First-principles data

Within harmonic transition-state theory on RPBE//rev-vdW-DF2, the splitting of surface-bound HCHO into surface-bound CH2 and one oxygen adatom on rhodium (111) precovered with methylcyclopentadienyl at an areal density of 1.9 nm⁻² (simulation cell of 1.57 nm² in the surface plane) is found to have a log10 of the rate constant of the forward reaction in s⁻¹ at 200 °C of 2.2, a log10 of the rate constant of the forward reaction in s⁻¹ at 300 °C of 4.2, a log10 of the rate constant of the forward reaction in s⁻¹ at 400 °C of 5.5 and a log10 of the site-normalized backward rate constant in s⁻¹ at unit coverages, 300 °C of 1.0.
An O atom (bonded to 3 Ga at 1.88 to 1.96 Å) in amorphous Ga2O3 (defect-free, quenched sample 7) was studied in HSE06 on r2SCAN geometries (remark: such values missed their lab check; a learned potential made the glass), where its C_Q (e²qQ/h) of ¹⁷O equals 4.69 MHz.
Within HSE06 on r2SCAN geometries, an O atom (bonded to 3 In and 1 Zn; 3.24 Å from the defect) at interstitial H (charge -1; as a hydroxyl; nearest metals Zn at 2.5 Å, In at 2.6 Å, In at 2.6 Å, Zn at 2.7 Å and In at 2.9 Å) in a-In-Zn-O (cation ratio In:Zn = 2:1) (remark: such values missed their lab check; a learned potential made the glass; it may ionize in a larger cell; metals trap two of the electrons, and in HSE06 such forms are almost never as stable as charge +1; includes a lasting rearrangement of the glass) is found to have a C_Q (e²qQ/h) of ¹⁷O of 1.91 MHz.
a free-standing (011) film of 8 cation layers cut from polar orthorhombic (Pca21) HfO2 (polar axis c, bare) was studied in PBEsol on r2SCAN+rVV10 geometries (remark: not checked against measurements; includes the effect of the field from its faces' net charge; it may have no barrier to the lower form; only metastable), where its surface excess energy per unit area relative to the parent crystal, averaged over both sides equals 1.753 J/m^2 and its energy above the bulk monoclinic (P21/c) polymorph equals 568.0 meV per cation.
Within PBEsol on HSE06 geometries, an Al–Al defect pair (AlSi–AlSi) in 4H-silicon carbide (4H polytype, charge 0, spin 1, on the quasi-cubic site of Si and the quasi-cubic site of Si, about Cs symmetry, nucleus: C with 3 Si at 1.86 Å and 1 Al at 1.97 Å, 3.26 Å from the atom with the most spin, mean of 2 alike) (remark: the ground state is unsure; probably depends on the cell's size) is found to have an isotropic HFCC for ¹³C of 1.58 MHz, a b(¹³C) (where A∥ = a + 2b) of 2.28 MHz and an integrated spin magnetization in the atom's Voronoi volume of 0.070 electrons.
Within DD-RSH-CAM, Sc replacing Zr (ScZr) in ordered Hf0.5Zr0.5O2 (Cmmm) (remark: this method missed its lab check on levels) is found to have a PL FWHM (300 K, electron capture, initial charge 0) of 0.78 eV.
Within rev-vdW-DF2, Al(CH3)3 on F-precovered Ru(0001) (11.8 F/nm²) (simulation cell of 1.02 nm² in the surface plane) (remark: it may split as it lands) is found to have a shortest C–Ru bond length between adsorbate and surface of 2.19 Å, a max. Al-C bond length (adsorbate) of 2.12 Å and a max. Al-H bond length (adsorbate) of 2.02 Å.
Si(OEt)4 adsorbed on hydroxylated bixbyite In2O3(111), with 3.4 bridging OH per nm² (molecular adsorption, coverage 0.56 nm⁻²) was studied in r2SCAN+rVV10 (remark: not checked against measurements), where its E_slab+ads − E_slab − E_ads,free equals -2.01 eV.
the surface reaction Si3H8* → SiH3SiHSiH3* + H* on CsCl-type RuSi (110), Ru/Si-terminated, carrying 12.3 O per nm² beforehand (simulation cell of 0.97 nm² in the surface plane) was studied in optB88-vdW//rev-vdW-DF2 (remark: the same calculation in rev-vdW-DF2 missed its lab check on clean surfaces' barriers; the layer has a lower arrangement that the search missed; the barrier may be too high, as the path starts above the reactants' lowest state; the surface itself rearranges; counts from the reactant's rearranged layer; the top may be too high, as its layer is in a higher form than the reactant's; the search may have missed a lower arrangement of the layer; may include a further rebuilding of the surface; a lower path, on which other bonds change too, may exist; the clean surface was searched harder than the layer; it binds differently on the clean surface), where its ETS(covered) − ETS(clean), both relative to the gas phase equals 2.87 eV.
A Hf–Zr defect pair (HfSi–ZrSi) in alpha-quartz silica (charge +1, spin 1/2, about C1 symmetry, nucleus: Zr with 6 O at 1.90 to 2.82 Å, part of the defect, 2.19 Å from the atom with the most spin) was studied in PBEsol on HSE06 geometries (remark: the isotropic part lacks core polarization), where its axial hyperfine parameter b of ⁹¹Zr (defined by A∥ = a + 2b) equals -0.17 MHz.
A surface N atom (bonded to 2 Si, and to Zr of the adsorbate; 0.3 Å below the adsorbate-free surface's top heavy atom; one of 3 alike) beside intact adsorbed ZrCp(NMe2)3 on bare β-Si3N4(0001) (coverage 0.67 per nm²) was studied in PBEsol ΔSCF on r2SCAN+rVV10 geometries (remark: its lab check passed, but had no case like this; the surface is metastable, as it has a lower form; partly dissociated, with a bond stretched by over 18%), where its BE(N 1s) relative to E_vac of the surface prior to adsorption (single-line experimental calibration) equals 402.18 eV and its EB(N 1s) − EB(substrate N 1s) equals -0.63 eV.
Within r2SCAN on HSE06 geometries, vanadium (V, which isn't a vacancy) on Ti's site in anatase TiO2 (I41/amd) (charge +2, spin 1/2, about C1 symmetry, nucleus: O with 3 Ti at 1.91 to 2.00 Å, 2.72 Å from the atom with the most spin, mean of 2 alike) (remark: a lower, rearranged state exists; the sign means little, as η is near 1) is found to have a CQ(¹⁷O) of -0.97 MHz.
Within HSE06, interstitial H near the interface of SiO2 on Si0.75Ge0.25(110) strained to Si (1.3 Å into the amorphous SiO2 from interface 1, bonded to 1 O at charge +1, bonded to 1 Si at charge -1) (remark: one site in one model; its rebonding leaves an atom further out short of a bond) is found to have a spin-only total magnetic moment of the supercell, charge state -1 of 0.00 Bohr magnetons, a shortest interatomic distance from the H atom to a bonded neighbour, Si, charge state -1 of 1.506 Å and an IAO atomic charge of H for the defect in charge state -1 of -0.15 e.
Within one-shot HSE06 on r2SCAN+rVV10 orbitals and geometries, a vacuum-separated Hf0.5Zr0.5O2 (001) slab containing 6 cation layers and constructed from the monoclinic structure (space group P21/c) (Hf and Zr in alternate planes, 2×1 cell, bare, doped with 1 Y for Hf and 1 interstitial H per 53 Å² cell, dopants in the middle layers) (remark: not checked against measurements) is found to have an Y incorporation energy (sources: bixbyite Y2O3 and H2O, sink: monoclinic HfO2) of 0.188 eV per Y.
A C atom (in C3H7O; bonded to 3 H and C; one of 2 alike) of reacted acetone (turned into C3H7O (with H from the slab, on Si)) on hydrogen-terminated silicon (111) with one hydrogen atom on each outermost silicon atom (coverage 0.87 × 10¹⁴ cm⁻²) was studied in HSE06 ΔSCF on r2SCAN+rVV10 geometries (remark: not checked against measurements; other products may be lower), where its ΔBE(C 1s) relative to the C bonded to 3 H and C in gaseous (CH3)2CO equals -1.70 eV.
Within r²SCAN, substitutional Cl (ClC) in diamond (carbon) (spin-polarized, total moment 2 μB at charge state -1 and 1 μB at charge state -2) (remark: the carrier changes its orbital on the way; one charge would lose its carrier to a band; such barriers missed their lab check, and real ones can be far lower) is found to have a classical electron capture barrier at charge -1 from the configuration coordinate diagram of 0.29 eV and a Marcus electron-capture barrier, q = -1 of 0.30 eV.
C at an interstitial site near the interface between (0001)-oriented 4H-SiC and its Al2O3 overlayer (0.7 Å into the amorphous Al2O3 from interface 1, the Si face, (0001), of 4H-SiC against Al2O3, bonded to 1 C + 3 Si at charge +2, bonded to 4 Si at charge -2) was studied in HSE06 (remark: one site in one model; the defect moves or rebonds away from this site), where its spin-only total magnetic moment of the supercell, charge state -2 equals 0.00 Bohr magnetons, its shortest interatomic distance from the C atom to a bonded neighbour, Si, charge state -2 equals 1.874 Å and its IAO atomic charge of C for the defect in charge state -2 equals -1.09 e.
the gas-phase protolysis MoBr4 + HCOOH → Mo(HCOO)Br3 + HBr was studied in PW6B95-D3(BJ)//ωB97X-D3(BJ) (remark: the same calculation in ωB97M-V missed its lab check on activation energies), where its H(TS) − H(separated reactants) at 298 K on the triplet (S = 1) surface equals 35.6 kJ mol⁻¹.
Within GGA-PBEsol, the band of the bend of CH bonded to two C (mixed with the C-C stretch of CH bonded to two C; the highest in wavenumber of 9 such; one mode per cell) at the reacting site after the step O-H* + SiPh(OMe)3 → O-SiPh(OMe)2* + MeOH on hydroxylated α-Al2O3(0001) surface with 15.3 bridging OH groups per nm² (lateral cell size 1.4 nm²) (remark: not checked against measurements; the product may have lower forms; rough, from few k-points) is found to have an integrated IR absorption intensity per cell, summed over both in-plane polarisations of 1.5 km/mol.
Within r2SCAN+rVV10//rev-vdW-DF2, Ir(Me-amd)(CO)2 adsorbed on Ir(111) precovered with 11.2 Al per nm² (1.61 nm² cell, Me-amd: N,N'-dimethylacetamidinate) (remark: the same calculation in rev-vdW-DF2 missed its lab check on clean surfaces; the surface itself rearranges; an adsorbed state may be short-lived; the search may have missed a lower arrangement of the layer; it binds differently on the clean surface) is found to have a ΔE_ads relative to the clean surface (positive = weaker adsorption) of -0.69 eV.
a near-interface Si vacancy at nitrided SiO2 on the polar faces of 4H-SiC (5.8 Å into the 4H-SiC from interface 1, the Si face, (0001), of 4H-SiC against nitrided SiO2, at a site bonded to 4 C) was studied in HISS (remark: one site in one model; one charge is only metastable; the same calculation in HSE06 missed its lab check), where its trap energy ET − EV for the -2/-3 transition, with EV of 4H-SiC equals 3.77 eV.
Within ωB97M-V/SMD//B3LYP-D4 with 12 explicit outer waters, the complex ion [Ir(NH3)4(H2O)2]⁴⁺ dissolved in water (six-coordinate octahedral, total spin 1/2) (remark: a structure keeps a stray imaginary mode; a species often fell apart among outer waters) is found to have an intrinsic atomic orbital charge summed over the explicit outer waters of 0.87 e.
Within rev-vdW-DF2, the reaction CH3CH2OH* → CH2CH2OH* + H* on Mo(110) precovered with 10.7 O per nm² (1.12 nm² cell) (remark: not checked against measurements; the layer rearranges into a lower form than its reference; the layer has a lower arrangement that the search missed) is found to have a reaction energy with each species adsorbed separately of 0.03 eV.
Mn(HSO4)(H2O)5⁺ (aq) (octahedral, sextet, ligand bound by 1 sulfuryl O, protonated at sulfuryl O; ligand, in any protonation state: sulfate) was studied in B3LYP-D4/C-PCM with 12 explicit outer waters, where its ⟨d(Mn–O_sulfuryl)⟩ equals 2.204 Å, its ⟨r(Mn–OH2)⟩ equals 2.218 Å, its number of solute–H···OH₂ hydrogen bonds to the outer waters equals 10 and its total number of HBs accepted from the outer solvating waters equals 5.
The removal of one surface atom as Au(g) on bare Au(111) following fluorine adsorption, 4.6 × 10¹⁴ cm⁻² F added (lateral cell area of 0.87 nm²) was studied in RPBE//r2SCAN+rVV10 (remark: not checked against measurements; an upper bound), where its ΔE_removal at the most favorable site found, with any ligands drawn from the surface equals 2.44 eV.
Within transition-state theory on RPBE//r2SCAN+rVV10, the reaction CCl4(g) → CCl3* + Cl* (dissociative adsorption; CCl3 goes to the As atom and Cl to the Ga atom) at two bonded surface atoms (bare Ga and bare As) on clean GaAs(111)A-(2×2) surface (1.66 nm² slab cell) (remark: r2SCAN+rVV10 missed its lab check on barriers) is found to have a log10 of the number of barrier crossings per second per free site from the gas at 1 Torr, 400 °C of -2.7, a log10 of the number of barrier crossings per second per free site from the gas at 1 Torr, 550 °C of -1.6 and a log10 of the number of barrier crossings per second per free site from the gas at 1 Torr, 700 °C of -0.9.
A metal with a share of the trapped electrons at interstitial H (charge -1; with two electrons trapped on metals) in low-density a-InGaZnO4 model with ρ = 4.75 g·cm⁻³ was studied in LAK ΔSCF on r2SCAN geometries (remark: not checked against measurements; a learned potential made the glass; some sites may ionize in a larger cell; some sites include a lasting rearrangement of the glass; most sites are probably less stable than at charge +1), where its site-to-site variation (1σ) in the In 3d core-level shift across the 33 sites where the atom in question is In equals 0.32 eV.
W replacing Al (WAl) in aluminum nitride (defect charge +2, spin magnetic moment 1 μB) was studied in GGA-PBEsol (remark: from a small supercell, whose images affect the defect strongly; the force constants are rough; sensitive to a small gap between the defect's levels), where its on-site force constant of W along the softest direction equals 24.7 eV/Å², its on-site IFC of W (intermediate axis) equals 33.2 eV/Å² and its largest eigenvalue of the on-site force-constant matrix of W equals 36.7 eV/Å².
an added Ir atom in a-La2Hf2O7 (q = +3, midgap Fermi level, mean over the most stable site in each supercell) was studied in HSE06 on r2SCAN geometries (remark: not checked against measurements; a learned potential made the glass; the glass settled further in some cells), where its insertion energy relative to an isolated Ir atom equals -3.05 eV.
Ta at the Ir(111)/β-Si3N4(0001) coincidence interface (Γ = 1/1.60 atoms/nm², 25:3 interface supercell, twisted by 30°, Si3N4 lattice strained 3.2% and 3.2%) was studied in RPBE (remark: the same calculation in r2SCAN missed its lab check; an idealized interface, with no sites tried inside the Si3N4; the fracture surfaces are metastable), where its change in ideal work of separation per segregant atom, Rice-Wang thermodynamic model, segregant on the Ir fracture surface (negative if embrittling) equals 0.40 eV.
N vacancy close to the GaN(1-100)/SiO2 interface (depth 1.7 Å in GaN from interface 1, 4 Ga nearest neighbours) was studied in HSE06 (remark: one site in one model; the defect moves or rebonds away from this site; includes a wider rearrangement of the stack; its rebonding leaves an atom further out short of a bond; this method missed its lab check), where its U_eff (q = +2) equals 0.17 eV.
Within PBE0-D3(BJ)//ωB97X-D3(BJ), vapor-phase HF addition to MoO2Br2 producing MoO(OH)Br2F (remark: not checked against measurements) is found to have an enthalpy of reaction at 298 K of -9.7 kJ mol⁻¹.